r2SCAN gives Ta₂Pt (No. 69) a plasma energy ħω_p of 5.77 eV, a r.m.s. Fermi speed of 4.94 ×10⁵ m/s, a figure of merit ρ_0λ of 7.91 ×10⁻¹⁶ Ω m², a lowest plasma frequency ω_p of 5.19 eV, a plasma frequency along the direction where it is highest of 6.73 eV and a ρ_0λ along the best axis of 5.53 ×10⁻¹⁶ Ω m². r2SCAN gives Sn-119 Mossbauer data on Li₃PaSn₂Se₆ (No. 12) an isomer shift (IS) at the Sn site relative to CaSnO₃ or SnO₂ of 3.91 mm/s, a Sn quadrupole splitting of -0.04 mm/s, a principal component of the electric field gradient at the tin site of 0.47 ×10²¹ V/m² and an electric field gradient asymmetry η at the tin nucleus of 0.43. r2SCAN predicts that Mg₂TiRh₅B₂ (No. 127) has a wavelength of the dip in R(λ) of 670 nm and a dip reflectivity R_dip of 46 %. r2SCAN predicts that Cu2AuGaSe4 (I-42m) has a volume-specific absorption cross-section σ_abs/V of a small sphere in H₂O (400–700 nm) of 9.6 μm²/μm³ and a volume-specific absorption cross-section σ_abs/V of a small sphere in H₂O (700–1350 nm) of 29 μm²/μm³. r2SCAN predicts that Pd₂Zn₁₃ (No. 12) has a first-neighbor distance r(Zn–Zn) of 2.54 Å and a shortest Pd–Zn distance of 2.63 Å. r2SCAN predicts that NiRh (C2) has an average QTAIM atomic volume of Ni of 10.6 Å^3 and an average QTAIM atomic volume of Rh of 14.2 Å^3. r2SCAN+U shifted to the HSE06 gap gives TlCrMo₂O₈ (No. 62) a refractive index n along [100] at λ = 589 nm of 2.12, a refractive index along the b axis at 589 nm of 2.12 and a c-axis refractive index at 589 nm of 2.14. r2SCAN+U gives Ni₃Ti₂Te₃O₁₆ (No. 8) an elastic stiffness constant C46 of 4.8 GPa.